Computed values

Task: estimate the r2SCAN+rVV10 result for tetragonal PbTiO3 with In replacing Ti at a head-to-tail 90° (101) domain wall (charge -1, defect at (0.5, 0.5, 0.5) of the non-polar parent's cell, one defect per 89 Å² of wall) (remark: not checked against measurements; the periodic cell distorts the wall's potential step; uncorrected for its images' field, which can attract the wall; a lower bound).
Answer: maximum cumulative energy rise as the domain wall passes the defect, easier direction 0.171 eV and overall barrier to wall passage through the defect, higher-barrier direction 0.171 eV

Task: estimate the LAK + Landauer transport result for the asymmetric 21.8° grain boundary (1 -5 3)/(1 -17 5) (Σ21) in fcc Ir (remark: the same calculation in r2SCAN missed its lab check).
Answer: area-specific resistance 0.509 fΩ m², mean electron reflection probability for incidence from the (1 -5 3) grain 50.4 %, mean electron reflection probability for incidence from the (1 -17 5) grain 50.5 % and Landauer conductance per unit area 0.9916 ×10¹⁵ S/m²

Q: What does PBE0-D3(BJ)//ωB97X-D3(BJ) give for gaseous Al(nPr)Cl2 (name: dichloro(propyl)aluminium) (remark: not checked against measurements)?
A: The EA (adiabatic) is 0.93 eV and the negative-ion vertical detachment energy is 2.00 eV.

Task: estimate the PBE0-D3(BJ) result for gaseous SnMe3(NHMe).
Answer: r_min(Sn–C), centre to ligand 2.140 Å, longest Sn-C bond length, centre to ligand 2.153 Å, r(Sn-N) between the central atom and the ligand 2.042 Å, intrinsic atomic orbital (IAO) charge of the central Sn atom 1.28 e and Q_Bader of the central Sn 1.74 e

Q: What does r2SCAN ΔSCF on r2SCAN+rVV10 geometries give for a C atom (in C7H12HfNO; bonded to H, 2 C and Hf; one of 5 alike) of the adsorbed product of the step O-Hf(C5H5)(NMe2)2* + H2O → O-Hf(C5H5)(NMe2)(OH)* + HNMe2 (earlier: HfCp(NMe2)3 binds at O-H and loses NMe2 as HNMe2) on (101) surface of α-cristobalite SiO2 with a single-silanol density of 4.9 nm⁻² (coverage 0.61 per nm²) (remark: not checked against measurements; the product may have lower forms)?
A: The BE(C 1s) − BE(C 1s of C bonded to H, 2 C and Hf in gaseous HfCp(NMe2)3) is 0.38 eV, the initial-state part of the C 1s shift (relative to C bonded to H, 2 C and Hf in gaseous HfCp(NMe2)3) is 0.86 eV and the final-state (screening) part of the C 1s shift (relative to C bonded to H, 2 C and Hf in gaseous HfCp(NMe2)3) is -0.48 eV.

Q: What does RPBE//rev-vdW-DF2 give for Ru(CH2CHCHCH2)(CO)(a) → Ru(CH2CHCHCH2)(a) + CO(a) on the ruthenium (0001) surface (remark: this method puts whole depositions too far uphill)?
A: The ΔE_rxn (species adsorbed separately) is -0.14 eV.

Task: estimate the PBEsol on HSE06 geometries result for the V_{N}–H_{i} pair in w-AlN (charge -1, spin 1/2, about C1 symmetry, nucleus: Al with 3 N at 1.90 to 1.94 Å, 3.07 Å from the atom with the most spin) (remark: the isotropic part lacks core polarization).
Answer: a_iso(²⁷Al) 194 MHz and ²⁷Al dipolar hyperfine coupling b (A_∥ = a_iso + 2b) 14.3 MHz

Task: estimate the RPBE + transition-state theory with a kT/h prefactor result for a Si dangling bond (backed by two Si and one O) near the interface of HfO2/SiO2 on Si(001) (0.6 Å into the Si from interface 1, the upper (001) face of Si against SiO2, total charge 0, reaction: Si• + H2O → Si-OH + H) (remark: one path at one site in one model; the released atom ends up bonded, not free; an end point may not be fully relaxed; not checked against measurements).
Answer: log10 k_f (k_f in s⁻¹, ZPE-corrected) at 125 °C -9.4, log10 k_f (k_f in s⁻¹, ZPE-corrected) at 400 °C 0.0, log10 of the backward rate constant in s⁻¹, including ZPE correction, at 125 °C 6.2 and log10 of the backward rate constant in s⁻¹, including ZPE correction, at 400 °C 9.2